| compound | case | method | remark | result |
|---|---|---|---|---|
| m-HfO2(001) with TiN(111) top and bottom electrodes | O atom (bonded to 3 Hf at 2.03 to 2.57 Å and 1 Ti at 2.16 Å; 2.4 Å into the monoclinic HfO2(001) from the electrode's outer plane) in a stack | PBEsol ΔSCF on r2SCAN geometries | atoms' shifts narrowly missed their lab check; one small model of the interface; the oxide's binding energies are probably too high | core-level O 1s binding energy (from the Fermi level, calibrated to one measured line) 530.99 eV |
| gaseous ZrCl2(OtBu)⁻ | singlet, anion of: (tert-butoxo)dichlorozirconium | r2SCAN-D4//ωB97X-D3(BJ) | - | electronic energy of the triplet relative to the singlet 0.06 eV |
| amorphous Ga-Zn oxide (Ga:Zn = 1:2) | O atom (bonded to 1 Ga and 3 Zn; 3.46 Å from the defect) at interstitial H (charge -1; as H on metal; nearest metals Ga at 1.6 Å, Zn at 1.8 Å, Zn at 2.8 Å, Ga at 2.9 Å and Ga at 2.9 Å) | DFT (r2SCAN) | not checked against measurements; a learned potential made the glass; usually not the lowest form at this charge; without the cell's charged background, about 0.2 eV higher per unit of positive charge; with the core hole its sign may differ | initial-state O 1s binding-energy shift (relative to its element's mean in the defect-free film) -0.05 eV; initial-state O 1s binding-energy shift (relative to the same atom without the defect) -0.28 eV |
| gas-phase reaction PBr3 → PBr2 + Br | - | ωB97M-V//PBE0-D3(BJ) | - | bond dissociation enthalpy at 298 K 245.1 kJ/mol; Gibbs energy of reaction at 298 K and 1 bar 204 kJ/mol; Gibbs energy of reaction at 500 K and 1 bar 175 kJ/mol; Gibbs energy of reaction at 700 K and 1 bar 147 kJ/mol |
| gas-phase reaction SiCl(CH3)3 → Si(CH2)(CH3)2 + HCl | - | r2SCAN-D4//PBE0-D3(BJ) | not checked against measurements | reaction enthalpy at 298 K 327.4 kJ/mol |
| H-transfer step from adsorbed NH2 to the Ir(111) surface, NH2* → NH* + H* | - | optB88-vdW//rev-vdW-DF2 | the same calculation in rev-vdW-DF2 missed its lab check | activation barrier from the adsorbed reactant 1.10 eV |
| amorphous phase of In-Ga-Zn-O with 10:1:1 cation stoichiometry | O atom (neighbours Ga at 1.88 Å (which has 4 O), In at 2.14 Å (5 O), In at 2.40 Å (6 O)), quenched structure 4, no defects, broadening of 1 eV, energy axis shifted so the ZnO peak matches experiment | r2SCAN with half a core hole | such values missed their lab check; a learned potential made the glass | onset of the O K-edge absorption (where the cross-section reaches 0.25 Mb) 531.49 eV; centroid of the O K-edge absorption (over 528 to 548 eV) 538.30 eV; peak energy of the O K-edge absorption (the only peak) 533.7 eV |
| reactant-complex minimum on the gas-phase potential energy surface for the addition MoO2Cl2 + NH3 → Mo(NH2O)(OH)Cl2 | multiplicity = 1 | ωB97X-D3(BJ) | - | entropy at 298 K and 1 bar relative to the separated reactants -143.6 J/(mol K); Mo-N distance (additional bond between the two reactants) 2.29 Å; Mo-N Mayer bond order (additional bond between the two reactants) 0.44; total Hirshfeld charge on the first reactant's atoms -0.27 e |
| amorphous phase of In-Ga-Zn-O with 1:1:2 cation stoichiometry | Zn atom (neighbours O at 1.86, 1.90 and 1.96 Å; nearest metal Zn at 2.72 Å; 2.11 Å from the defect) at an O vacancy (charge +2; the missing O was bonded to 2 In and 2 Zn; nearest metals Zn at 2.1 Å, In at 2.1 Å, In at 2.5 Å, Zn at 2.7 Å and Zn at 3.3 Å) | LAK on r2SCAN geometries | such values missed their lab check; a learned potential made the glass | quadrupole coupling C_Q of ⁶⁷Zn 46.6 MHz; field-gradient asymmetry η 0.61 |
| Si(111) with every top Si atom bearing a single H | etch step (*Si)3SiH + HF(g) + NH3(g) → (*Si)3SiF + H2(g) + NH3(g) (HF replacing H, with NH3 as the proton's relay), 1.15 nm^2 surface supercell | HSE06-D3(BJ)//r2SCAN+rVV10 | r2SCAN+rVV10 missed its lab check on barriers | activation barrier (from the adsorbed state) 0.78 eV; transition-state energy (relative to the separated reactants) -0.04 eV; reverse barrier (from the adsorbed products) 1.05 eV |
| reaction Ru(tmm)(CO)3(g) + 4 (CH3)2NNH2(g) → Ru(s) + 4 CH3NCH2(g) + 4 HCN(g) + 3 CO(g) + 7 H2(g) | tmm: trimethylenemethane | RPBE//rev-vdW-DF2 | this method missed its lab check, putting depositions too far uphill | electronic reaction energy 7.78 eV; reaction free energy with each gas at 1 bar (200 °C) -3.34 eV; reaction free energy with each gas at 1 bar (300 °C) -5.21 eV; reaction free energy with each gas at 1 bar (400 °C) -7.10 eV |
| bare RuAl(110) surface | surface Ru atom (bonded to 6 Al and 4 Ru, and to Cl of the adsorbate; level with the adsorbate-free surface's top heavy atom; one of 3 alike) beside reacted SnCl4 (split into Cl2Sn (on Ru) and 2 × Cl (on Al and Ru)), at a coverage of 1.00/nm² | PBEsol ΔSCF on r2SCAN+rVV10 geometries | its lab check passed, but had no case like this; other products may be lower | core-level Ru 3d5/2 binding-energy shift (relative to the substrate's own line) -0.01 eV |